Computed values

When Ga2AlInO6 [R3] is calculated with PBE, the a is 5.127 Å and the unit-cell edge length c is 13.80 Å.

We ran PBEsol on ordered Sn0.5Ge0.5Te (010) [Cm] (8.6 Å film) and found that its γ_surf is 0.32 J m-2.

When a 2D form of SnHfTe4 is calculated with PBEsol, the calculated VBM–CBM gap is 0.00 eV.

We ran PBE on AgCuF4 [P21/c] and found that its a is 5.121 Å, its cell length b is 5.537 Å, its unit-cell edge length c is 5.997 Å, its density is 4.863 g/cm3, its mean nearest-neighbor separation is 1.919 Å and its lattice angle β of the conventional cell is 96.48 °.

We ran PBE+D3(BJ) on Zn substituting for Al (site 3 of 3) in InAlSe2 [Cm] (11.1% Zn) and found that its a is 11.43 Å, its cell length b is 3.934 Å, its unit-cell edge length c is 13.44 Å, its avg. dopant–NN distance (4 neighbors) is 2.608 Å and its volume change per atom is -0.903 %.

We ran r2SCAN on CsGeBr2Cl (010) [Cm] (4.0 Å film) and found that its γ_surf is 0.12 J m-2.

When Co2NiS4 [I41/amd] is calculated with PBE, the a is 6.606 Å and the unit-cell edge length c is 9.342 Å.

We ran PBE on the (11-20) surface of Hg3Zn2Se2Te3 [R3m] (4.5 Å film) and found that its calculated smallest direct gap is 1.530 eV.